DFT results

[DFT-LDA] PtNiGe2 [P21/m], (010) surface, 3.6 Å film (remark: doubtful: it includes the strain energy of another functional's geometry): specific surface energy = 1.5 J m-2
[RPBE] Ti2TaAl3 [Pmmm], (110) surface, 9.2 Å film (remark: doubtful: it includes the strain energy of another functional's geometry): specific surface energy = 1.7 J m-2
[DFT (PBE)] BiIn [P4/nmm], (100) surface plane, 12.4 Å film: specific surface energy = 0.4 J m-2
[PBEsol+D3] ordered Ga0.2Al0.8P [R3m], (11-20) surface plane, 5.8 Å film (remark: doubtful: it includes the strain energy of another functional's geometry): specific surface energy = 1.2 J m-2